PBE predicts that a (10-11) slab of rhombohedral Sb (film thickness 14.4 Å) has a surface energy γ of 0.31 J m⁻². Tersoff (force field) gives a (11-20) slab of wurtzite BeO (space group P6₃mc, No. 186) (film thickness 5.4 Å) a surface energy γ of 0.87 J m⁻². PBE predicts that a (100) slab of Cu₂LaSi₂ (space group I4/mmm, No. 139) (film thickness 6.2 Å) has a surface energy γ of 1.44 J m⁻². PBEsol gives a (110) slab of zinc-blende InP (film thickness 16.6 Å) a surface energy γ of 0.70 J m⁻². In experiments on the (110) surface of InP (F-43m), the surface energy is 0.86 J/m² ((110) face, fracture surface energy). rev-vdW-DF2 gives a (001) slab of monoclinic Ga₂O₃ (film thickness 11.2 Å) (remark: doubtful: it includes the strain energy of another functional's geometry) a surface energy γ of 1.39 J m⁻². PET-MAD-S 1.6+D3(BJ) (machine-learned potential) gives a (110) slab of chalcopyrite GaCuSe₂ (film thickness 6.0 Å) a surface energy γ of 0.58 J m⁻². PBEsol+D3(BJ) gives the (11-20) surface of Cs2HF (space group R-3m) (4.4 Å film) (remark: doubtful: it includes the strain energy of another functional's geometry) a surface energy γ of 0.27 J m⁻². PBEsol gives a (11-20) slab of AlIn₄P₃Sb₂ (space group R3m, No. 160) (film thickness 4.3 Å) a surface energy γ of 0.47 J m⁻². SevenNet-0 (machine-learned potential) gives a (11-20) slab of Al₂GaCo₂ (space group P3m1, No. 156) (film thickness 4.0 Å) a surface energy γ of 1.65 J m⁻². PBEsol predicts that a (010) slab of NbTa₃C₄ (space group C2/m, No. 12) (film thickness 7.9 Å) has a surface energy γ of 3.65 J m⁻². r2SCAN predicts that the (11-20) surface of Au2AgPd (space group P-6m2) (7.2 Å film) (remark: doubtful: it includes the strain energy of another functional's geometry) has a surface energy γ of 1.24 J m⁻². MACE-MPA-0+D3(BJ) (machine-learned potential) predicts that a (010) slab of ZnMg₅O₆ (space group Cmmm, No. 65) (film thickness 6.3 Å) has a surface energy γ of 1.23 J m⁻². PBE predicts that a (11-20) slab of AlGa₂P₃ (space group P3m1, No. 156) (film thickness 5.8 Å) (remark: doubtful: it includes the strain energy of another functional's geometry) has a surface energy γ of 0.85 J m⁻². PBE+D3 gives a (11-20) slab of AlGa₂P₂Sb (space group P3m1, No. 156) (film thickness 8.0 Å) (remark: doubtful: it includes the strain energy of another functional's geometry) a surface energy γ of 0.74 J m⁻². PET-OMat-S+D3(BJ) (machine-learned potential) gives a (11-20) slab of wurtzite AlAs (space group P6₃mc, No. 186) (film thickness 10.0 Å) a surface energy γ of 0.89 J m⁻². PBEsol+D3(BJ) gives the (10-10) surface of PbCa2F6 (space group P-3m1) (10.3 Å film) (remark: doubtful: it includes the strain energy of another functional's geometry) a surface energy γ of 0.95 J m⁻². r²SCAN+rVV10 predicts that a (100) slab of MoWN₂ (space group Imm2, No. 44) (film thickness 8.6 Å) (remark: doubtful: it includes the strain energy of another functional's geometry) has a surface energy γ of 2.33 J m⁻². PBEsol predicts that a (11-20) slab of AlBN₂ (space group P3m1, No. 156) (film thickness 8.6 Å) has a surface energy γ of 1.07 J m⁻². SevenNet-0 (machine-learned potential) predicts that a (110) slab of β-AlNi (film thickness 10.1 Å) has a surface energy γ of 1.08 J m⁻². MACE-MPA-0 (machine-learned potential) gives a (111) slab of Ag₃V (space group Pm-3m, No. 221) (film thickness 9.5 Å) a surface energy γ of 0.82 J m⁻². PBE+D3(BJ) gives a (010) slab of beta-Ga₂Se₃ (space group Cc, No. 9) (film thickness 11.7 Å) a surface energy γ of 0.54 J m⁻². PBEsol predicts that a (11-20) slab of CuPt-ordered AlGaAs₂ (film thickness 4.0 Å) has a surface energy γ of 0.62 J m⁻². revPBE predicts that a (100) slab of InAu₃ (space group I4/mmm, No. 139) (film thickness 8.3 Å) (remark: doubtful: it includes the strain energy of another functional's geometry) has a surface energy γ of 0.54 J m⁻². PBE predicts that a (001) slab of ε-SnAg₃ (space group Pmmn, No. 59) (film thickness 10.5 Å) has a surface energy γ of 0.55 J m⁻².